Calculated properties

Q: What does r2SCAN+D3(BJ) give for a Te_Br center in PtK2Br4 (P4/mmm, #123) (sublattice concentration 1/16)?
A: The theoretical gap between the highest occupied and lowest unoccupied levels is 0.519 eV.

Q: What does HSE06 hybrid DFT give for AlIn2Te4 (I-42m, #121) (remark: doubtful: it includes the strain energy of another functional's geometry)?
A: The formation enthalpy is -0.39 eV per atom.

Q: What does HSE06 hybrid DFT give for Zn3Cd3S2Se4 (Cm, #8)?
A: The theoretical maximum gap around the Fermi energy is 2.004 eV and the theoretical gap between the highest occupied and lowest unoccupied levels is 2.004 eV.

Task: estimate the r2SCAN+SOC result for a neutral V_Ba center (site 3 of 3) in LaBa3S4 (P2/c, #13) (32 atoms per supercell, pure elements as reference) (remark: doubtful: it includes the strain energy of another functional's geometry).
Answer: energy of formation 2.68 eV

Q: What does r2SCAN+rVV10 give for a 2D form of TcNa2I6 (R-3, #148) (3-layer slab)?
A: The vacuum work function is 6.05 eV.

Task: estimate the r2SCAN+D3(BJ) result for a neutral V_Sb center (site 1 of 2) in ordered Ga0.5Al0.5Sb (C222, #21) (periodic cell with 24 atoms).
Answer: total spin moment per cell 0.968 Bohr magnetons and largest atomic spin magnetic moment 0.122 Bohr magnetons

Q: What does DFT-LDA give for NpS (001) (Fm-3m, #225) (film 8.1 angstroms in thickness) (remark: doubtful: the cell isn't fully relaxed)?
A: The density of electronic states g(E) within roughly 0.2 eV on either side of the Fermi level is 3.665 states/eV per atom, the electron spin polarization in an energy window around E_F is 88.77 % and the largest atomic spin magnetic moment is 3.340 Bohr magnetons.

Task: estimate the HISS result for a neutral V_In center in ordered Sc0.25In0.5Al0.25N (Amm2, #38) (periodic cell with 32 atoms).
Answer: theoretical maximum gap around the Fermi energy 1.729 eV, theoretical gap between the highest occupied and lowest unoccupied levels 1.729 eV, total spin moment per cell 3 Bohr magnetons and largest atomic spin magnetic moment 0.732 Bohr magnetons

Task: estimate the TM result for Mg4Ru2AlIn (C2/m) (remark: doubtful: it includes the strain energy of another functional's geometry).
Answer: formation enthalpy -0.06 eV per atom

Q: What does r2SCAN+D3(BJ) give for a neutral La vacancy in BaLa2O4 (Cmcm) (28-atom cell)?
A: The total spin moment per cell is 3 Bohr magnetons and the largest atomic spin magnetic moment is 0.559 Bohr magnetons.

Q: What does r2SCAN+D3(BJ) give for ordered SbGaS0.5Te1.5Se (Cm, #8)?
A: The density of electronic states g(E) within roughly 0.4 eV on either side of the Fermi level is 0.151 states/eV per atom.

Task: estimate the DFT-LDA result for the (11-20) surface of CrAlF6 (R-3) (12.4 Å film).
Answer: EA 7.10 eV